crystal	symmetry	method	theoretical direct band gap [eV]	median photon energy of the optical transitions [eV]	experimental value
stibnite diantimony trisulfide	Pnma	HSE06+D3(BJ)	1.834	3.741	smallest direct gap 1.72 eV (single crystal, direct, optical absorption)